Simulation summary

Pm-3m SrTiO3(110)/Fm-3m Ba2MgWO6(110) stack, fit 2 / r2SCAN+rVV10 / work of separation 0.972 J/m² / shortest distance across 2.12 Å / interface dipole 0.400 eV
P-3m1 PtSe2(0001) on R-3m RbPrSe2(0001) / r2SCAN+rVV10 (remark: this method failed a lab check: work of separation) / work of separation 0.267 J/m²
P6_3mc AlN(10-10)/R-3c AlF3(01-12) stack / r2SCAN+rVV10 / work of separation 1.31 J/m² / shortest distance across 1.74 Å / interface dipole -2.42 eV
Pm-3m ScF3(110) on P63/mmc MoS2(0001) / r2SCAN+rVV10 / work of separation 0.133 J/m² / shortest distance across 3.04 Å / interface dipole 0.0276 eV
Fm-3m CaS(100) on P-3m1 CaMg2Sb2(0001) / r2SCAN+rVV10 / work of separation 0.796 J/m² / shortest distance across 2.55 Å / interface dipole -0.831 eV
Fm-3m LiBr(100)/P-3m1 SrMg2As2(0001) stack / r2SCAN+rVV10 / work of separation 0.467 J/m² / shortest distance across 2.68 Å / interface dipole -0.231 eV
CuAlO2(01−12) (delafossite structure) covered by Au(001) / r2SCAN+rVV10 (remark: this method failed a lab check: a work of adhesion's change between two substrates) / work of separation 1.00 J/m² / work of adhesion (at most twice the metal's surface energy) 0.998 J/m² / contact angle 106 degrees
Fm-3m PbF2(110)/P4/nmm BiOI(001) stack / r2SCAN+rVV10 / work of separation 0.216 J/m² / shortest distance across 3.41 Å / interface dipole 0.0597 eV
Fm-3m KBr(110)/F-43m AgI(110) stack, fit 2 / r2SCAN+rVV10 / work of separation 0.388 J/m² / shortest distance across 2.70 Å / interface dipole -1.38 eV
P-6m2 WC(10-10) on I-4 Ni3P(110) / r2SCAN+rVV10 / work of separation 3.39 J/m² / shortest distance across 1.89 Å / contact potential 0.717 eV
F-43m ZnTe(110)/Ia-3 Dy2O3(110) stack / r2SCAN+rVV10 / work of separation 0.574 J/m² / shortest distance across 1.95 Å / interface dipole 1.59 eV
C2/c Ba2ZnO3(010)/Imma Zn2SnO4(001) [spinel (100)] stack / r2SCAN+rVV10 / work of separation 1.72 J/m² / shortest distance across 1.89 Å
Cu(001) on WO3(−101) (monoclinic tungsten trioxide structure) / r2SCAN+rVV10 (remark: this method failed a lab check: a work of adhesion's change between two substrates) / work of separation 0.860 J/m² / work of adhesion (at most twice the metal's surface energy) 0.860 J/m² / contact angle 125 degrees
R-3m PtCoO2(0001)/Cmcm CaPtO3(110) stack / r2SCAN+rVV10 (remark: this method failed a lab check: work of separation) / work of separation 4.18 J/m²
F-43m AlAs(111)B/P2_1/m Zn3Mo2O9(001) stack, fit 2 / r2SCAN+rVV10 / work of separation 1.30 J/m² / shortest distance across 1.72 Å / interface dipole -0.00906 eV
Fm-3m SrCl2(111)/P6_3/mmc WS2(0001) stack, fit 2 / r2SCAN+rVV10 / work of separation 0.194 J/m² / shortest distance across 3.31 Å / interface dipole -0.00611 eV